## RhTeCl in C2/m
r2SCAN+rVV10 results
hole mass in the heaviest direction: 3.98 mₑ
holes' distance to the next band at their edge: 0.63 eV
electrons' least distance to the next band, among the states near their edge: 0.36 eV
holes' least distance to the next band, among the states near their edge: 0.47 eV
electron mass in the lightest direction within the layers: 0.45 mₑ
ratio of the heaviest to the lightest electron mass within the layers: 1.1